Calculated properties

Task: estimate the DFT-PBEsol result for the band of the umbrella of SiH3 bonded to Si (one mode per cell) at the reacting site after the step Si2H6(g) → Si2H5* + H* (at the two atoms of one dimer (bare Si and bare Si)) on otherwise H-covered Si(001)-2×1 (2.4 nm² cell) (remark: the product may have lower forms).
Answer: harmonic wavenumber 812 cm-1

Q: What does rev-vdW-DF2//r2SCAN+rVV10 give for the reaction PH3(g) + H* → PH2* + H2(g) (exchange with a surface group; the two bonds swap partners) at a surface Si atom on H-terminated Si(001)-(2×1) with one subsurface C atom directly below the reaction site (2.36 nm² cell) (remark: not checked against measurements)?
A: The activation barrier (from the adsorbed state) is 1.96 eV, the transition-state energy (relative to the separated reactants) is 1.76 eV, the reverse barrier (from the adsorbed products) is 2.07 eV and the overall barrier (largest rise from any state to a later one, desorption included) is 1.96 eV.

Q: What does r2SCAN+rVV10 give for w-Al0.83Sc0.17N with 6.25% O on the anion sublattice and 2.08% compensating vacancies on the cation sublattice (stress-free, one quasi-random Al39Sc8N45O3 cell)?
A: The effective coordination number of O is 2.8 and the mean bond length of O is 1.837 Å.

Q: What does PBE0-D3(BJ)/SMD//B3LYP-D4 with no outer waters give for the solution-phase equilibrium HO2⁻ + [Cr(HO2)(H2O)5]²⁺ ⇌ [Cr(HO2)2(H2O)4]⁺ + H2O (solvent: water) (ligand, in any protonation state: peroxide) (remark: the same calculation in ωB97M-V/SMD missed its lab check; the method's mean absolute error on like measurements is 8.8 log units)?
A: The log10 of the binding constant at 25 °C is 19.1.

Q: What does ωB97M-V//ωB97X-D3(BJ) give for gaseous CH3C(CH2)(CH3)NH2 (remark: not checked against measurements)?
A: The adiabatic ionization energy (the cation is rearranged) is 4.80 eV.

Q: What does TASK on r2SCAN+rVV10 geometries give for a short-circuited Ru(0001)/Hf0.5Zr0.5O2(111)/Ru(0001) capacitor with a polar Pca2_1 film (6 cation planes thick, ordered alloy, hcp Ru strained to fit the film, abrupt single-domain model, polarization counted from cubic fluorite, with 1 O removed for each outermost cation at its top interface, at the bottom electrode) (remark: the same calculation in r2SCAN+rVV10 missed its lab check; includes any change in the interface's bonding)?
A: The change in the electron barrier on polarization switching (pointing away from the electrode minus toward it) is -0.26 eV.

Task: estimate the transition-state theory on rev-vdW-DF2//r2SCAN+rVV10 result for the reaction [C5H4N]* + HfCl4 → Cl* + [C5H4N]HfCl3* at a full inhibitor layer of pyridine (bound by pyridine → C5H4N* + ½ H2; 4.7 per nm²), less one molecule per cell, on clean Cu(111) (1.48 nm² cell, gas at 10 Pa) (remark: not checked against measurements; from a constrained structure, not a true saddle; with estimated vibrations).
Answer: log10 of the rate constant of the reaction from the adsorbed state in s⁻¹ (250 °C) -1.1

Task: estimate the ωB97X-D3(BJ) result for gaseous SiHCl2I⁺ (doublet, cation of: dichloroiodosilane).
Answer: Hirshfeld charge on the Si atom 0.41 e, Hirshfeld charge on the H atom 0.00 e, Hirshfeld charge on each Cl atom 0.03 e, Hirshfeld charge on the I atom 0.53 e, Hirshfeld spin population on the Si atom 0.01 and Hirshfeld spin population on the H atom 0.00

Task: estimate the r2SCAN + T-matrix and Boltzmann transport result for As substituting for N in wurtzite AlN (charge +2, 2 unpaired electrons, no free-carrier scattering, 1e20 defects/cm³, 300 K, relaxation-time approximation) (remark: this method missed its lab check on dopants that give free carriers; the defect's scattering is probably a little low; leaves out scattering by the defect's spin or reorientation; rough, as its electronic state depends on the k-points).
Answer: phonon frequency (below which 50% of the heat is carried) 6.1 THz and phonon mean free path (below which 50% of the heat is carried) 46 nm

Task: estimate the LC-ωPBE-D3(BJ)/SMD//B3LYP-D4 result for the aqueous cleavage of the Si-O bond of Si(OSiH3)2(NH2)-OSiH3 (a cluster model of silicon oxynitride) by HF with H3O⁺ (3 further explicit waters, etchant at 1 mol/L, its parts already together, associative path) (remark: this method missed its lab check).
Answer: Gibbs energy of the reactant complex relative to the separated reactants (25 °C) -6.7 kJ/mol, Gibbs energy of the first transition state relative to the separated reactants (Si-F forms and 2 H transfers, 25 °C) 4.0 kJ/mol, Gibbs energy of the first intermediate relative to the separated reactants (adduct, 25 °C) -40.1 kJ/mol, Gibbs energy of the second transition state relative to the separated reactants (Si-O forms, 25 °C) 0.5 kJ/mol, Gibbs energy of the second intermediate relative to the separated reactants (adduct, 25 °C) -13.7 kJ/mol and Gibbs energy of the third intermediate relative to the separated reactants (adduct, 25 °C) -22.5 kJ/mol

Task: estimate the r2SCAN+rVV10 result for Mo(NtBu)2(NMe2)2 adsorbed on bare Ru(0001) (coverage 0.63 per nm², intact) (remark: this method missed its lab check; partly dissociated, with a bond stretched by over 18%).
Answer: adsorption energy (negative if bound) -4.48 eV

Q: What does HSE06-D3(BJ)//r2SCAN+rVV10 give for the reaction Zn* + Htfac(g) → Zn(tfac)* + H* (on O) (tfac = trifluoroacetylacetonate) at a top Zn atom (originally bonded to 3 O) on bare wurtzite ZnO(10-10) (1.34 nm² cell) (remark: not checked against measurements)?
A: The reaction energy of the ligand's uptake is -2.36 eV.